crystal, space group, case, theory, result
F–Si–Si(NH)–OH dimers at +0.5% strain, -, -, "VASP (PBE, initial state)", O 1s binding energy shift -0.09 eV; Si(2p) core-electron binding energy shift at the right atom 0.40 eV
"Ge with 43% Si, doped with 10^19.62 cm⁻³ Ga, grown at 500 °C", -, -, VASP (PBEsol with hybrid band edges), log10 hole carrier concentration (cm-3) 19.62; acceptor energy level 0.0232 eV; base-10 logarithm of the compensating charge per cubic centimeter 12.32; supersaturation Δμ 0.0322 eV
trigonal Th3CN2, "P-3m1, trigonal", -, r2SCAN meta-GGA, volume 18.0 Å³/atom
"Te–Ge in 2 µm of silicon, doped to 5e15 cm⁻³", -, -, "VASP (PBE, full mesh)", common logarithm of the dark current -17.4 A/cm²
orthorhombic Pt2SnSb, "Pmmn, orthorhombic", -, r2SCAN meta-GGA, density ρ 12.73 g/cm3; E_compound − E_competing phases 1 meV/atom; cohesive energy 4.81 eV atom⁻¹; total DOS at the Fermi energy 0.43 per eV per atom
CoSi2-contacted silicon with a type-B interface and a doping level of 2×10²⁰/cm³, -, -, DFT (PBEsol), ideal work of separation 3.16 J m⁻²; penetration of EF into the bands of the slab 0.00 eV
hexagonal CsAs4O6I, "P6/mmm, hexagonal", -, r²SCAN+rVV10, density ρ 4.65 g/cm3; E_compound − E_competing phases -40 meV/atom; cohesive energy 4.05 eV atom⁻¹
H/Si(111) at +1% strain, -, -, VASP (HSE06), χ 3.83 eV
rhombohedral Pa3O6Cl, "R-3m, rhombohedral", (0001) surface, DFT (PBE), electron work function 5.26 eV
orthorhombic Cs2PdPt2S4, "Fmmm, orthorhombic", -, r2SCAN meta-GGA, density ρ 6.02 g/cm3; E_compound − E_competing phases -6 meV/atom; cohesive energy 4.08 eV atom⁻¹
rhombohedral lithium metaphosphate (LiPO3), "R3c, rhombohedral", -, G0W0 from r²SCAN, smallest direct quasiparticle gap from G0W0 on top of r2SCAN 6.55 eV; minimum direct gap minus fundamental gap from G0W0 on top of r2SCAN 0.04 eV
LaYO2Br2, P4mm, -, r2SCAN meta-GGA, r2SCAN high-frequency relative permittivity 3.95